DFT results

Q: What does B2GP-PLYP-D3(BJ)//ωB97X-D3(BJ) give for electron-attachment-induced dissociation of gaseous CoS into Co⁻ and a neutral sulfur atom (remark: not checked against measurements)?
A: The minimum energy thermochemically required for the reaction at 0 K is 2.22 eV.

Task: estimate the rev-vdW-DF2 result for one Ta atom filling a single W vacancy 3.1 Å beneath the Si-terminated (112) facet of tetragonal-phase WSi2 (remark: this method missed its lab check on pure metals).
Answer: formation energy of substitutional Ta on the W site (referenced to the elemental solids) -0.10 eV and segregation energy relative to the equivalent site 5.1 Å below the surface (negative if this site is favored) -0.02 eV

Q: What does ωB97M-V without VV10//ωB97X-D3(BJ) give for gaseous SiMeI2 (name: diiodo(methyl)silicon)?
A: The μ_tot is 1.74 D.

Task: estimate the r²SCAN ΔSCF on HSE06 geometries result for the mean line of the regular Ge atoms inside the amorphous GeO2 in a stack of nitrided GeO2 on Ge(001) (remark: one small model of the interface; includes this model's interface dipole).
Answer: ΔBE(Ge 2p) vs. the mean in the Ge interior 2.33 eV

Task: estimate the scalar-relativistic MP2 result for the Ga–Xe pair (neutral atoms, isolated) (b = 0 trajectory on the lowest electronic state found, as a function of relative translational energy) (remark: not checked against measurements).
Answer: distance of closest approach at 1 eV 2.488 Å, distance of closest approach at 3 eV 2.162 Å, distance of closest approach at 10 eV 1.798 Å, distance of closest approach at 30 eV 1.479 Å, distance of closest approach at 100 eV 1.153 Å and distance of closest approach at 300 eV 0.900 Å

Task: estimate the ωB97M-V//ωB97X-D3(BJ) result for gaseous ReH⁻ (anion of: rhenium monohydride).
Answer: ground-state spin multiplicity (2S + 1) 6

Task: estimate the r²SCAN+rVV10 result for orthorhombic (oIII, Pca2_1) Hf0.25Zr0.75O2 with 3.12% of its oxygen sites left vacant without charge compensation (relaxed lattice parameters and positions (zero stress), one Zr24Hf8O62 SQS, no configurational averaging).
Answer: mass per unit volume 7.125 g/cm³ and effective polar vibrational mode frequency 313 1/cm

Q: What does B3LYP-D4/C-PCM give for the second intermediate in the aqueous cleavage of the Si-Si bond of SiH2-SiH2 in the ring SiH2(SiH2)5 (a cluster model of amorphous silicon) by water (3 further explicit waters, in pure water, associative path; at this point: with the bond broken and a new group on the center)?
A: The silicon–silicon separation along the bond to the leaving group is 4.149 Å, the Si–O distance to the incoming group is 1.678 Å and the angle between the newly bound group and the leaving group at the reaction center is 49 degrees.

Task: estimate the PBEsol ΔSCF on r²SCAN+rVV10 geometries result for an O atom (in C5HF6O2; bonded to C, and to In of the surface) of reacted hexafluoroacetylacetone (enol) (split into C5HF6O2 (on In and Zn) and H (on O)) on bare non-crystalline InGaZnO4 (adsorbate coverage of 0.86 per nm²) (remark: its lab check passed, but had no case like this; one small patch, and a learned potential made the glass; other products may be lower).
Answer: O 1s core-level binding energy (CLBE, from the surface's pre-adsorption vacuum level, aligned to one measured peak) 538.10 eV and O 1s CLS relative to the substrate component 2.01 eV

Q: What does r²SCAN-D4//ωB97X-D3(BJ) give for gas-phase AsO2H fragmenting into AsO2 and atomic hydrogen (remark: not checked against measurements)?
A: The bond dissociation energy D_0 is 2.29 eV.

Q: What does ωB97M-V//ωB97X-D3(BJ) give for gaseous ZnMe(CH2Ph) (name: (benzyl)(methyl)zinc)?
A: The proportion of C 2p character in the vertically ionised molecular orbital is 92 % and the r_rms of the orbital vacated on vertical ionisation is 2.4 Å.

Q: What does RPBE-D3//r²SCAN+rVV10 give for HfCl4 adsorbed on chlorinated rutile TiO2(110) with 2.6 terminal and 2.6 bridging Cl per nm² (intact molecule, surface coverage 0.87 nm^-2) (remark: not checked against measurements; depends on the slab's thickness)?
A: The adsorption energy (negative if bound) is -0.55 eV.

Q: What does PBE0-D3(BJ)//ωB97X-D3(BJ) give for the gas-phase reaction e + C2F5 → CF3CF + F⁺ + 2e (parent molecule: pentafluoroethyl radical) (remark: not checked against measurements)?
A: The minimum energy thermochemically required for the reaction at 0 K is 22.45 eV.

Task: estimate the r²SCAN+rVV10 result for ZrCl4 on m-HfO2(-111) bearing 2.3 singly coordinated OH, 2.3 bridging OH and 2.3 molecular H2O per nm² (intact molecule, surface coverage 0.76 nm^-2) (remark: not checked against measurements; a bond of the surface opens).
Answer: adsorption energy (negative if bound) -2.78 eV

Task: estimate the harmonic transition-state theory on rev-vdW-DF2 result for the reaction SiH2F* → SiHF* + H* on Rh(211) (remark: this method missed its lab check on barriers).
Answer: log10 of the site-normalized backward rate constant in s⁻¹ at unit coverages, 300 °C 6.4

Task: estimate the scalar-relativistic PBE0 result for the F–Pb pair (neutral atoms, isolated) (lowest-energy state found, separate α and β spatial orbitals) (remark: unlike r2SCAN's).
Answer: number of spin-up minus spin-down electrons with the atoms 0.35 Å apart 3 and number of spin-up minus spin-down electrons with the atoms 0.9 Å apart 1